Simulation summary

At the DFT-HSE06 level, Ca3GeO in Imma shows a distance from calcium to the furthest atom in its first coordination sphere of 2.369 angstrom.

According to DFT-r2SCAN, CuCa2O3 in Immm (at 5 GPa) has a distance from calcium to the furthest atom in its first coordination sphere of 2.462 angstrom and a dilatation ΔV/V of -3.773 %.

At the DFT-r2SCAN level, ordered Sr0.5Ca0.5PdAl2Si in C2 ((100) biaxial strain, ε = +2.4%) shows a distance from calcium to the furthest atom in its first coordination sphere of 3.652 angstrom and a lattice strain Δd/d_0 of the (100) planes of -2.105 %.

At the DFT-r2SCAN level, Ru2CaS5O in Cm (under uniaxial strain of -2% in the [100] direction) shows a distance from calcium to the furthest atom in its first coordination sphere of 2.216 angstrom and a mean ε_trans of 0.689 %.